r²SCAN run on Er5Si3C in P6_3/mcm, #193 finished: CIE L* = 73, CIELAB a* (+ red, − green) = -6, CIELAB b* = 0.00, C*_ab = 6
r2SCAN+U run on PbCrSbO6 in P-31c, #163 finished: avg. Bader vol. (Pb) = 14.1 Å³, avg. Bader vol. (Cr) = 7.5 Å³, avg. Bader vol. (Sb) = 8.9 Å³, avg. Bader vol. (O) = 12.6 Å³
r2SCAN+rVV10 run on InVSe2 in Cm finished: in-plane electron mass = 1.3 m_0, electron effective mass for density of states calculations = 1.4 m_0, effective conduction band density of states (300 K) = 4.1e+19 cm^-3, CB1–CB2 separation within the CBM spin channel = 0.21 eV, separation between E_c↑ and E_c↓ = 0.31 eV, hole effective mass m_h* = 0.99 m_0
r2SCAN+U run on FeO(SO4) in C2/c, #15 finished: magnetization M = 0.0 μB/atom
r²SCAN run on Ba5AgSi2 in I4/mcm, #140 finished: Drude plasma frequency = 1.76 eV, rms Fermi velocity ⟨v_F²⟩^(1/2) = 2.65 ×10⁵ m/s, ρ·λ = 45.2 ×10⁻¹⁶ Ω m², plasma frequency along the direction where it is lowest = 1.68 eV, highest plasma frequency ω_p in any direction = 1.90 eV, product of resistivity and electron mean free path along the most favourable axis = 40.7 ×10⁻¹⁶ Ω m²
r2SCAN+rVV10 run on HoYNBr3 in C2/m, #12 finished: m_h* (∥ b) = 1.0 m_0
r²SCAN run on Mg5Au2Ge in Pbam, #55 finished: electronic density of states at the Fermi level N(E_F) = 0.28 per eV per atom
r²SCAN run on SrMgSi2P4 in I-4, #82 finished: volume per atom = 22 Å3/atom
r²SCAN run on garnet-type Ca3Zn3Te2O12 finished: E(VB) − E(VB−1) = 0.00 eV
r²SCAN run on Ti2AuSn in P4/mmm, #123 finished: interband part of Im ε(ω) at a photon energy of 0.5 eV = 24, interband part of Im ε(ω) at a photon energy of 0.75 eV = 23, interband part of Im ε(ω) at a photon energy of 1 eV = 28, interband part of Im ε(ω) at a photon energy of 1.25 eV = 27, interband part of Im ε(ω) at a photon energy of 1.5 eV = 23, interband part of Im ε(ω) at a photon energy of 2 eV = 19
HSE run on Rb2CrCl2F4 in I4/mmm finished: largest absolute integrated magnetization in any Cr atomic sphere = 1.64 μ_B
r²SCAN run on BaIrAl in Pnma, #62 finished: volume per atom = 26 Å3/atom